[r2SCAN+rVV10] W(110) on Sn-ended Zr2SnC(0001) (211 MAX structure): separation work = 3.62 J/m2, W_adh (upper limit 2 × metal surface energy) = 3.62 J/m2, Young's contact angle = 94 deg, interface spacing = 2.34 Å
[r2SCAN+rVV10] I4/mcm Ta2Ni(101) on Pnma Co2Si(001): ideal work of separation (W_sep) = 5.46 J/m2, shortest distance across the interface = 2.22 Å, work function difference (Ta₂Ni minus Co₂Si) = -0.30 eV
[r2SCAN+rVV10] Fm3̄m Rb₂S(111) deposited on C2/m ZnV₂O₆(201): ideal work of separation (W_sep) = 0.42 J/m2, shortest distance across the interface = 2.77 Å, interface dipole (ID) = -3.39 eV
[r2SCAN+rVV10] Sn(100) on PtSi(210) (MnP structure): separation work = 1.49 J/m2, W_adh (upper limit 2 × metal surface energy) = 1.19 J/m2, Young's contact angle = 0 deg, interface spacing = 1.97 Å
[r2SCAN+rVV10] Fm3̄m SrS(100) deposited on R3c Ag₃AsS₃(112̄0): ideal work of separation (W_sep) = 0.63 J/m2, shortest distance across the interface = 2.35 Å, interface dipole (ID) = -1.70 eV
[r2SCAN+rVV10] R3m MoS2(0001) on R-3m GeSb2Te4(0001): ideal work of separation (W_sep) = 0.28 J/m2, shortest distance across the interface = 3.55 Å, interface dipole (ID) = 0.19 eV
[r2SCAN+rVV10] P6₃/mmc V₂AlC(0001) deposited on P4/nmm BiOF(001) (remark: this method failed a lab check: work of separation): ideal work of separation (W_sep) = 1.76 J/m2
[r2SCAN+rVV10] C2/m As₂Te₃(100) deposited on R3̄ Y₆WO₁₂(101̄1): ideal work of separation (W_sep) = 0.40 J/m2, shortest distance across the interface = 2.66 Å, interface dipole (ID) = 0.07 eV